Relaxed structures from a DFT study of atomic H adsorbed on Si-terminated C54-TiSi2(111) precovered with 10.3 CH3 per nm²

They can include metastable forms and reference structures, such as a clean host or a free molecule. Learned potentials proposed many of the starting structures, and made any amorphous part.

A slab (C14H43Si48Ti24), relaxed in rev-vdW-DF2 with the first 30 atoms held:
129
Lattice="11.8869 0 0 -3.2621 11.4608 0 0 0 22.5" pbc="T T F"
Si 0.07 2.651 6
Si 6.014 2.651 6
Si 2.945 6.471 6
Si 8.889 6.471 6
Si -0.123 10.292 6
Si 5.82 10.292 6
Si 3.042 1.896 6.934
Si 8.986 1.896 6.934
Si -0.026 5.716 6.934
Si 5.917 5.716 6.934
Si 2.849 9.536 6.934
Si 8.792 9.536 6.934
Ti 5.072 0.384 7.256
Ti 11.016 0.384 7.256
Ti 2.004 4.204 7.256
Ti 7.947 4.204 7.256
Ti -1.065 8.024 7.256
Ti 4.879 8.024 7.256
Ti -0.968 3.448 8.19
Ti 4.975 3.448 8.19
Ti 1.907 7.269 8.19
Ti 7.85 7.269 8.19
Ti -1.162 11.089 8.19
Ti 4.782 11.089 8.19
Si 1.062 1.936 8.512
Si 7.005 1.936 8.512
Si 3.937 5.757 8.512
Si 9.88 5.757 8.512
Si 0.868 9.577 8.512
Si 6.812 9.577 8.512
Si 6.937 5.013 9.427
Si 3.828 8.857 9.407
Si 3.964 1.206 9.463
Si 9.928 1.21 9.463
Si 0.898 5.038 9.489
Si -2.121 8.783 9.461
Si 5.767 7.238 9.62
Si 2.887 3.461 9.694
Si 2.689 11.087 9.693
Si 8.664 11.059 9.713
Si 8.909 3.474 9.78
Si -0.067 7.261 9.831
Si -0.042 2.62 10.521
Si 5.973 2.734 10.528
Si 5.662 10.364 10.546
Si 2.86 6.475 10.562
Si -0.25 10.296 10.705
Si 8.769 6.465 10.755
Ti 4.911 4.974 10.913
Ti 7.645 8.782 10.983
Ti 1.855 8.873 11.013
Ti 7.935 1.209 11.128
Ti 2.047 1.196 11.204
Ti -1.032 4.857 11.386
Ti 4.779 8.054 11.774
Ti 10.859 0.307 11.92
Ti 4.918 0.416 11.92
Ti 1.909 4.364 11.872
Ti -1.249 7.904 11.922
Ti 7.813 4.206 11.963
Si 3.944 2.855 12.149
Si 6.671 6.455 12.137
Si -2.325 10.21 12.174
Si 3.671 10.296 12.353
Si 2.479 7.021 12.77
Si 9.638 2.456 12.854
Si 6.253 2.425 13.032
Si 0.201 2.623 12.964
Si 6.196 9.729 13.084
H 6.171 11.35 13.069
H 2.159 0.936 13.239
C 3.213 0.542 13.316
Si 0.691 8.53 13.307
Si 0.355 5.989 13.37
Si 9.691 5.654 13.572
H -0.161 10.934 13.56
H 8.293 7.864 13.675
C 3.429 3.767 13.807
H 4.869 7.525 13.804
H -1.865 8.315 13.765
H 2.504 4.405 13.858
C 6.803 5.644 13.908
H 11.459 0.054 14.03
H 7.283 4.628 13.996
C 9.273 7.496 14.004
C -2.86 10.763 13.965
H 4.247 4.424 14.119
C 3.823 7.237 14.108
H 3.565 1.061 14.224
H 5.767 5.457 14.215
C 3.174 10.811 14.16
H 2.242 11.403 14.241
H 8.672 9.883 14.51
H -2.027 11.21 14.518
H 8.616 1.117 14.634
H 3.281 3.013 14.59
H 3.956 11.403 14.649
C 9.261 2.002 14.712
H 3.959 6.304 14.671
H 7.275 6.275 14.672
H 3.002 9.902 14.748
H 3.488 8.013 14.809
C 0.547 2.496 14.876
C 6.016 2.463 14.972
C 6.263 9.526 15.004
H 1.513 2.93 15.148
H 9.308 7.549 15.105
H 0.539 1.456 15.221
C 0.657 9.038 15.167
H 10.151 1.694 15.275
H 5.071 1.978 15.256
H 8.727 2.758 15.292
C 0.703 5.822 15.272
H 6.818 8.623 15.303
H 0.736 10.125 15.292
H -0.226 3.031 15.435
H 5.995 3.494 15.356
C 9.681 5.055 15.409
H 1.775 6.007 15.442
H 5.237 9.418 15.387
H 6.825 1.933 15.484
H 6.716 10.395 15.502
H 10.252 4.146 15.6
H -0.31 8.725 15.593
H 0.468 4.836 15.678
H 8.641 4.866 15.718
H 1.454 8.568 15.761
H 0.15 6.567 15.856
H 10.071 5.849 16.058

A slab (C14H43Si48Ti24), relaxed in rev-vdW-DF2 with the first 30 atoms held:
129
Lattice="11.8869 0 0 -3.2621 11.4608 0 0 0 22.5" pbc="T T F"
Si 0.07 2.651 6
Si 6.014 2.651 6
Si 2.945 6.471 6
Si 8.889 6.471 6
Si -0.123 10.292 6
Si 5.82 10.292 6
Si 3.042 1.896 6.934
Si 8.986 1.896 6.934
Si -0.026 5.716 6.934
Si 5.917 5.716 6.934
Si 2.849 9.536 6.934
Si 8.792 9.536 6.934
Ti 5.072 0.384 7.256
Ti 11.016 0.384 7.256
Ti 2.004 4.204 7.256
Ti 7.947 4.204 7.256
Ti -1.065 8.024 7.256
Ti 4.879 8.024 7.256
Ti -0.968 3.448 8.19
Ti 4.975 3.448 8.19
Ti 1.907 7.269 8.19
Ti 7.85 7.269 8.19
Ti -1.162 11.089 8.19
Ti 4.782 11.089 8.19
Si 1.062 1.936 8.512
Si 7.005 1.936 8.512
Si 3.937 5.757 8.512
Si 9.88 5.757 8.512
Si 0.868 9.577 8.512
Si 6.812 9.577 8.512
Si 9.996 1.201 9.417
Si 6.863 5.027 9.441
Si 3.795 8.851 9.433
Si 3.963 1.239 9.51
Si 0.971 4.972 9.479
Si -2.167 8.816 9.479
Si 8.838 3.421 9.677
Si -0.151 7.223 9.698
Si 5.799 7.286 9.698
Si 8.656 11.04 9.698
Si 2.685 11.11 9.68
Si 3.012 3.487 9.794
Si 8.737 6.464 10.505
Si -0.261 10.271 10.48
Si 2.843 6.561 10.64
Si 5.743 10.327 10.585
Si 0.032 2.7 10.702
Si 5.904 2.685 10.78
Ti 7.968 1.153 10.88
Ti -1.121 4.969 11.032
Ti 1.763 8.847 11.045
Ti 4.902 5.14 11.102
Ti 1.829 0.906 11.333
Ti 7.775 8.74 11.276
Ti 10.852 0.328 11.828
Ti 4.895 0.495 11.834
Ti 7.853 4.245 11.84
Ti -1.127 8.013 11.875
Ti 4.743 8.093 11.864
Ti 2.033 4.161 11.963
Si 3.687 10.424 12.049
Si 9.784 2.622 12.198
Si 0.835 6.427 12.225
Si 4.687 3.245 12.819
Si 6.609 6.426 12.773
Si -2.441 10.084 12.896
Si 0.062 10.176 12.919
Si 9.081 6.306 12.959
H 9.534 0.016 13.106
Si 6.229 9.867 13.211
Si 2.979 1.788 13.349
Si 3.412 5.924 13.318
H 2.373 8.347 13.445
Si 0.187 1.848 13.525
C 6.619 0.052 13.647
H 5.697 0.694 13.732
H 4.113 8.52 13.715
H 7.463 0.735 13.813
H -0.469 4.302 13.797
C 3.25 7.802 13.819
C 8.932 3.103 13.895
H 8.067 3.81 13.911
H 1.314 4.298 13.853
C 0.217 7.06 13.966
H -0.712 7.685 13.989
C 0.398 3.689 14.074
H 8.573 2.169 14.351
H 6.395 2.477 14.534
C 5.68 3.303 14.474
H 0.962 7.638 14.511
H 3.282 10.84 14.513
H 9.642 3.572 14.584
H 6.225 4.245 14.57
H -0.029 6.171 14.553
C 6.399 6.833 14.672
H 1.584 9.54 14.808
C -2.506 9.835 14.817
C 0.65 10.112 14.776
C 9.297 6.098 14.895
H 5.445 7.322 14.887
H 3.167 7.761 14.918
H 7.194 7.52 14.984
H 10.213 5.545 15.133
H -1.936 8.93 15.062
C 5.871 9.97 15.123
H 0.451 3.66 15.178
C 3.392 5.341 15.165
H 8.356 9.673 15.162
H 0.88 11.107 15.164
H 11.106 0.248 15.294
C 11.525 1.255 15.274
C 2.922 1.668 15.27
H 5.017 3.225 15.341
H 3.327 4.258 15.279
H 8.458 5.532 15.314
H 6.458 5.945 15.316
H 9.349 7.066 15.411
H 4.911 9.488 15.361
H -2.081 10.659 15.4
H 5.795 11.028 15.414
H -0.068 9.632 15.45
H 2.385 0.769 15.589
H 10.724 1.958 15.558
H 2.464 5.773 15.581
H 3.931 1.623 15.701
H 2.408 2.537 15.706
H 4.231 5.711 15.772
H 6.621 9.494 15.766
H 0.416 1.331 16.047

A slab (C14H43Si48Ti24), relaxed in rev-vdW-DF2 with the first 30 atoms held:
129
Lattice="11.8869 0 0 -3.2621 11.4608 0 0 0 22.5" pbc="T T F"
Si 0.07 2.651 6
Si 6.014 2.651 6
Si 2.945 6.471 6
Si 8.889 6.471 6
Si -0.123 10.292 6
Si 5.82 10.292 6
Si 3.042 1.896 6.934
Si 8.986 1.896 6.934
Si -0.026 5.716 6.934
Si 5.917 5.716 6.934
Si 2.849 9.536 6.934
Si 8.792 9.536 6.934
Ti 5.072 0.384 7.256
Ti 11.016 0.384 7.256
Ti 2.004 4.204 7.256
Ti 7.947 4.204 7.256
Ti -1.065 8.024 7.256
Ti 4.879 8.024 7.256
Ti -0.968 3.448 8.19
Ti 4.975 3.448 8.19
Ti 1.907 7.269 8.19
Ti 7.85 7.269 8.19
Ti -1.162 11.089 8.19
Ti 4.782 11.089 8.19
Si 1.062 1.936 8.512
Si 7.005 1.936 8.512
Si 3.937 5.757 8.512
Si 9.88 5.757 8.512
Si 0.868 9.577 8.512
Si 6.812 9.577 8.512
Si 3.956 1.234 9.428
Si 6.907 5.048 9.405
Si 9.916 1.166 9.452
Si 0.92 5.052 9.474
Si -2.078 8.816 9.473
Si 3.835 8.847 9.458
Si 8.84 3.413 9.674
Si 2.874 3.495 9.708
Si 5.807 7.262 9.693
Si 8.669 11.039 9.676
Si 2.695 11.072 9.689
Si -0.066 7.27 9.816
Si -0.09 2.655 10.517
Si 5.91 2.707 10.466
Si 8.898 6.558 10.528
Si 5.698 10.329 10.746
Si 2.842 6.474 10.753
Si -0.243 10.371 10.777
Ti 1.926 1.207 11.047
Ti 7.852 1.179 11.083
Ti -1.149 4.888 11.059
Ti 4.972 5.002 11.066
Ti 7.753 8.731 11.118
Ti 1.811 8.887 11.087
Ti 10.932 0.339 11.822
Ti 4.892 0.556 11.796
Ti 4.806 8.109 11.849
Ti 1.694 4.224 11.892
Ti 7.912 4.191 11.857
Si 6.863 6.5 12.063
Ti -0.916 8.003 12.055
Si 3.815 2.914 12.222
Si 9.811 2.574 12.318
Si -2.237 10.223 12.251
Si 3.571 10.397 12.512
Si 1.681 6.991 12.836
Si 0.341 2.268 13.03
Si 6.141 2.581 12.953
H 4.612 5.366 13.025
Si 9.194 6.251 13.018
H 3.541 1.03 13.188
C 5.278 6.256 13.228
Si -0.122 5.637 13.295
Si 1.061 9.852 13.35
H 5.189 9.109 13.357
Si 6.778 9.228 13.513
H 9.992 0.45 13.64
H 4.592 7.062 13.582
C 3.698 0.151 13.872
C 3.133 3.549 13.953
H 2.195 4.166 13.952
H -1.285 8.407 14.04
C -1.859 9.387 13.994
C 9.139 3.098 14.061
H 8.277 3.805 14.083
H 2.662 0.02 14.201
H 5.803 5.97 14.151
C 6.99 10.995 14.232
H 7.87 0.211 14.393
H 9.048 9.083 14.381
C 3.829 10.9 14.379
H 3.889 4.168 14.452
C 2.614 6.954 14.539
H 8.8 2.195 14.59
H 2.897 2.695 14.602
H 9.935 3.575 14.639
H 3.199 6.035 14.644
H 8.028 11.067 14.582
H 4.288 0.49 14.736
H 3.278 7.816 14.689
H -1.38 10.002 14.763
H 2.933 11.372 14.801
C 6.063 2.8 14.892
C 8.909 6.222 14.933
C 0.422 1.992 14.953
H 4.131 10.076 15.045
H 7.839 6.074 15.121
H 6.355 11.128 15.119
H 0.991 1.069 15.158
H 6.14 3.857 15.194
C -0.031 5.343 15.202
C 1.094 9.338 15.227
H 5.124 2.396 15.295
C 6.697 8.455 15.288
H 11.302 1.856 15.373
H 6.893 2.258 15.364
H 9.433 5.391 15.409
H 1.89 6.957 15.357
H 9.226 7.15 15.427
H 6.449 7.393 15.359
H 0.564 8.391 15.382
H 0.912 2.814 15.488
H 0.996 5.06 15.471
H -0.679 4.535 15.558
H 2.102 9.241 15.644
H -0.289 6.254 15.762
H 5.893 9.014 15.794
H 0.57 10.108 15.809
H 7.614 8.625 15.871

A slab (C14H43Si48Ti24), relaxed in rev-vdW-DF2 with the first 30 atoms held:
129
Lattice="11.8869 0 0 -3.2621 11.4608 0 0 0 22.5" pbc="T T F"
Si 0.07 2.651 6
Si 6.014 2.651 6
Si 2.945 6.471 6
Si 8.889 6.471 6
Si -0.123 10.292 6
Si 5.82 10.292 6
Si 3.042 1.896 6.934
Si 8.986 1.896 6.934
Si -0.026 5.716 6.934
Si 5.917 5.716 6.934
Si 2.849 9.536 6.934
Si 8.792 9.536 6.934
Ti 5.072 0.384 7.256
Ti 11.016 0.384 7.256
Ti 2.004 4.204 7.256
Ti 7.947 4.204 7.256
Ti -1.065 8.024 7.256
Ti 4.879 8.024 7.256
Ti -0.968 3.448 8.19
Ti 4.975 3.448 8.19
Ti 1.907 7.269 8.19
Ti 7.85 7.269 8.19
Ti -1.162 11.089 8.19
Ti 4.782 11.089 8.19
Si 1.062 1.936 8.512
Si 7.005 1.936 8.512
Si 3.937 5.757 8.512
Si 9.88 5.757 8.512
Si 0.868 9.577 8.512
Si 6.812 9.577 8.512
Si 4.027 1.226 9.408
Si 3.768 8.812 9.439
Si -2.173 8.873 9.438
Si 9.934 1.236 9.472
Si 0.961 5.037 9.47
Si 6.93 5.005 9.49
Si 2.921 3.431 9.69
Si 5.789 7.238 9.666
Si -0.167 7.252 9.699
Si 2.703 11.058 9.668
Si 8.625 11.13 9.722
Si 8.948 3.46 9.825
Si 6.014 2.727 10.512
Si -0.227 10.332 10.459
Si 5.657 10.298 10.518
Si 2.843 6.484 10.745
Si -0.044 2.641 10.751
Si 8.807 6.581 10.78
Ti 7.863 1.076 11.044
Ti 7.677 8.852 11.043
Ti 2.078 1.145 11.076
Ti -1.055 5.075 11.119
Ti 1.712 8.8 11.085
Ti 4.889 4.901 11.212
Ti 5.052 0.39 11.847
Ti 1.918 4.261 11.841
Ti 4.796 8.024 11.796
Ti -1.182 8.195 11.815
Ti 10.684 0.405 11.901
Si 3.932 2.637 12.041
Ti 8.115 4.216 12.061
Si 6.806 6.461 12.206
Si -2.381 10.485 12.247
Si 3.68 10.238 12.298
Si 0.776 6.518 12.636
Si 10.702 3.144 12.846
Si 0.004 10.285 12.924
H 1.695 1.53 13.03
Si 6.299 2.495 12.98
Si 6.086 9.902 13.04
H 4.922 5.014 13.093
C 2.373 2.417 13.222
Si 8.854 1.842 13.293
Si 10.08 6.011 13.398
H 3.432 7.955 13.419
H 1.717 3.257 13.566
Si 3.458 5.395 13.607
H -1.837 8.734 13.623
H 8.477 8.002 13.874
H 5.388 0.031 14.039
H 11.186 0.333 13.968
C 7.167 5.727 13.987
C 3.953 7.185 14.045
H 5.054 7.295 13.962
C 9.549 7.797 13.975
C 2.986 10.779 14.027
C -3.035 11.16 13.973
H 7.667 4.715 14.071
H 2.894 2.14 14.152
H 6.172 5.524 14.41
H 0.994 0.309 14.465
C -0.253 3.067 14.549
C 0.883 7.051 14.526
H 0.365 2.168 14.614
H 1.697 7.775 14.642
H 2.641 9.881 14.557
H 8.599 10.317 14.63
H 3.777 11.26 14.606
H 0.382 3.945 14.731
H 7.705 6.377 14.681
C 5.95 2.584 14.88
H -0.023 7.57 14.86
C -0.08 10.476 14.867
H 4.874 2.736 15.016
H -2.071 7.814 15.042
C 6.125 9.604 14.96
H 3.713 7.479 15.077
H 3.251 0.071 15.18
C 8.873 1.551 15.201
C 10.023 5.362 15.232
H 1.063 6.21 15.211
H 6.684 8.676 15.168
H 9.57 4.369 15.299
H 5.103 9.463 15.341
H 0.758 9.938 15.325
H -1.01 10.055 15.275
H 6.214 1.643 15.374
H 10.913 3.007 15.368
H 6.479 3.402 15.389
C 3.443 4.706 15.408
H 9.869 1.196 15.499
H 3.098 3.673 15.546
H 6.595 10.419 15.525
H 8.154 0.802 15.551
H 8.667 2.482 15.749
H -0.877 5.327 15.709
H 9.399 6.046 15.822
H 4.427 4.81 15.89
H 2.748 5.355 15.964

A slab (C14H43Si48Ti24), relaxed in rev-vdW-DF2 with the first 30 atoms held:
129
Lattice="11.8869 0 0 -3.2621 11.4608 0 0 0 22.5" pbc="T T F"
Si 0.07 2.651 6
Si 6.014 2.651 6
Si 2.945 6.471 6
Si 8.889 6.471 6
Si -0.123 10.292 6
Si 5.82 10.292 6
Si 3.042 1.896 6.934
Si 8.986 1.896 6.934
Si -0.026 5.716 6.934
Si 5.917 5.716 6.934
Si 2.849 9.536 6.934
Si 8.792 9.536 6.934
Ti 5.072 0.384 7.256
Ti 11.016 0.384 7.256
Ti 2.004 4.204 7.256
Ti 7.947 4.204 7.256
Ti -1.065 8.024 7.256
Ti 4.879 8.024 7.256
Ti -0.968 3.448 8.19
Ti 4.975 3.448 8.19
Ti 1.907 7.269 8.19
Ti 7.85 7.269 8.19
Ti -1.162 11.089 8.19
Ti 4.782 11.089 8.19
Si 1.062 1.936 8.512
Si 7.005 1.936 8.512
Si 3.937 5.757 8.512
Si 9.88 5.757 8.512
Si 0.868 9.577 8.512
Si 6.812 9.577 8.512
Si 9.91 1.174 9.432
Si 6.898 5.037 9.408
Si 3.972 1.194 9.467
Si 0.929 5.041 9.481
Si -2.074 8.829 9.488
Si 3.818 8.856 9.452
Si 8.833 3.429 9.668
Si 2.907 3.47 9.737
Si 5.812 7.239 9.687
Si 2.731 11.067 9.725
Si 8.669 11.058 9.699
Si -0.073 7.27 9.815
Si -0.072 2.686 10.521
Si 5.883 2.664 10.464
Si 8.881 6.58 10.534
Si 5.675 10.289 10.616
Si 2.85 6.419 10.738
Si -0.245 10.379 10.856
Ti -1.16 4.922 11.016
Ti 1.919 1.202 11.074
Ti 7.879 1.187 11.063
Ti 5 4.951 11.133
Ti 7.766 8.787 11.142
Ti 1.836 8.855 11.094
Ti 10.808 0.327 11.837
Ti 4.785 8.082 11.781
Ti 5.035 0.507 11.855
Ti 1.724 4.176 11.9
Ti 7.909 4.232 11.86
Si 6.848 6.535 12.098
Ti -0.945 7.944 12.088
Si 9.853 2.671 12.235
Si 3.771 2.762 12.316
Si -2.296 10.263 12.444
H 6.762 0.072 12.555
Si 1.698 6.926 12.82
Si 3.368 9.885 12.948
Si 0.338 2.179 13.036
Si 6.122 2.732 12.951
H 4.611 5.445 13.123
Si 9.113 6.366 13.098
Si 0.687 9.766 13.166
Si -0.095 5.527 13.254
C 5.279 6.338 13.289
Si 6.225 9.608 13.276
H 4.602 7.189 13.572
H 8.374 0.475 13.72
H 10.123 0.716 13.735
H 4.619 0.822 13.872
C 6.053 11.419 13.935
C 9.145 3.215 13.963
C 3.123 3.505 14.013
H 8.275 3.918 13.982
H 2.197 4.143 13.972
H 2.905 0.438 14.101
C 0.643 11.458 14.107
H 5.784 6.119 14.244
H -0.879 7.98 14.326
C -2.568 10.391 14.371
H 8.818 2.336 14.529
H 9.938 3.723 14.514
H 3.892 4.131 14.482
C 2.563 6.92 14.567
C -0.109 8.746 14.596
H 8.407 10.958 14.58
H 2.859 2.695 14.706
H 3.166 6.015 14.701
H 3.205 7.787 14.752
H 9.172 9.373 14.755
C 6.113 2.762 14.907
H 7.323 7.97 14.854
C 3.335 10.208 14.875
H -1.769 10.87 14.943
C 0.373 2.059 14.971
C 8.839 6.243 15.029
C 6.594 8.771 14.972
H 6.131 11.311 15.031
H 0.662 8.2 15.145
H 0.917 11.196 15.141
H 3.29 11.288 15.077
C -0.082 5.347 15.176
H 7.766 6.101 15.228
H 1.133 1.332 15.285
H 6.923 2.125 15.292
H 5.167 2.386 15.32
H 6.28 3.78 15.297
H -0.599 9.437 15.286
H 11.292 1.715 15.37
H 0.621 3.013 15.443
H 1.818 6.898 15.37
H 5.673 8.313 15.371
H 2.48 9.74 15.381
H 4.241 9.816 15.355
H 0.927 5.056 15.496
H 9.357 5.398 15.486
H -0.764 4.579 15.556
H 9.167 7.156 15.55
H -0.336 6.289 15.68
H 6.976 9.47 15.73

A slab (C14H42Si48Ti24), relaxed in rev-vdW-DF2 with the first 30 atoms held:
128
Lattice="11.8869 0 0 -3.2621 11.4608 0 0 0 22.5" pbc="T T F"
Si 0.07 2.651 6
Si 6.014 2.651 6
Si 2.945 6.471 6
Si 8.889 6.471 6
Si -0.123 10.292 6
Si 5.82 10.292 6
Si 3.042 1.896 6.934
Si 8.986 1.896 6.934
Si -0.026 5.716 6.934
Si 5.917 5.716 6.934
Si 2.849 9.536 6.934
Si 8.792 9.536 6.934
Ti 5.072 0.384 7.256
Ti 11.016 0.384 7.256
Ti 2.004 4.204 7.256
Ti 7.947 4.204 7.256
Ti -1.065 8.024 7.256
Ti 4.879 8.024 7.256
Ti -0.968 3.448 8.19
Ti 4.975 3.448 8.19
Ti 1.907 7.269 8.19
Ti 7.85 7.269 8.19
Ti -1.162 11.089 8.19
Ti 4.782 11.089 8.19
Si 1.062 1.936 8.512
Si 7.005 1.936 8.512
Si 3.937 5.757 8.512
Si 9.88 5.757 8.512
Si 0.868 9.577 8.512
Si 6.812 9.577 8.512
Si 4.027 1.221 9.407
Si 3.768 8.823 9.436
Si -2.173 8.864 9.443
Si 9.937 1.238 9.482
Si 0.965 5.035 9.473
Si 6.928 4.999 9.468
Si 2.918 3.418 9.669
Si 5.785 7.233 9.653
Si -0.167 7.25 9.701
Si 2.701 11.066 9.674
Si 8.629 11.126 9.722
Si 8.957 3.463 9.834
Si 6.032 2.75 10.538
Si -0.226 10.33 10.468
Si 5.66 10.3 10.516
Si 2.843 6.5 10.701
Si -0.032 2.641 10.767
Si 8.792 6.559 10.792
Ti 7.671 8.838 11.044
Ti 2.098 1.149 11.082
Ti 7.858 1.075 11.055
Ti 4.853 4.914 11.052
Ti -1.035 5.082 11.133
Ti 1.711 8.796 11.094
Ti 1.978 4.277 11.832
Ti 4.789 8.018 11.787
Ti -1.192 8.171 11.829
Ti 5.044 0.377 11.865
Ti 10.695 0.396 11.903
Si 3.995 2.665 12.061
Ti 8.047 4.178 12.058
Si 6.739 6.418 12.179
Si -2.37 10.478 12.242
Si 3.678 10.236 12.306
Si 0.794 6.497 12.695
Si 10.688 3.142 12.853
Si -0.001 10.258 12.942
H 1.728 1.539 13.045
Si 6.301 2.448 13.046
Si 6.08 9.902 13.038
C 2.399 2.429 13.219
Si 8.858 1.814 13.303
Si 10.001 5.967 13.389
H 3.417 7.96 13.409
H 1.727 3.264 13.549
Si 3.267 5.449 13.622
H -1.972 8.705 13.593
H 5.026 7.246 13.934
H 8.387 7.911 13.889
H 11.192 0.338 13.963
C 7.008 5.652 13.961
C 3.923 7.181 14.036
C 9.469 7.748 13.969
C 2.974 10.748 14.04
C -3.028 11.166 13.966
H 7.577 4.681 14.065
H 2.109 11.454 14.058
H 2.93 2.174 14.15
H 6.001 5.377 14.306
H 1.001 0.318 14.454
H 0.381 2.204 14.614
C -0.258 3.089 14.552
C 0.8 7.059 14.585
H 2.632 9.84 14.557
H 8.609 10.326 14.627
H 3.759 11.229 14.629
H 0.357 3.983 14.724
H 7.458 6.327 14.699
H 1.644 7.74 14.758
H -0.099 7.625 14.856
C -0.096 10.456 14.883
C 5.968 2.517 14.956
H -2.13 7.777 15.031
C 6.127 9.577 14.954
H 4.902 2.743 15.09
H 3.715 7.486 15.073
H 3.205 0.054 15.188
C 8.894 1.505 15.208
C 9.891 5.317 15.219
H 6.659 8.632 15.152
H 9.492 4.301 15.28
H 0.892 6.215 15.285
H 5.104 9.465 15.344
H -1.018 10.013 15.286
H 10.916 3.012 15.377
C 3.351 4.749 15.412
H 0.753 9.943 15.352
H 9.895 1.152 15.495
H 6.168 1.561 15.453
H 6.545 3.3 15.47
H 6.624 10.373 15.524
H 8.18 0.749 15.552
H 2.985 3.725 15.565
H -1.029 5.343 15.738
H 8.688 2.427 15.77
H 4.37 4.819 15.823
H 9.206 5.974 15.77
H 2.724 5.42 16.025
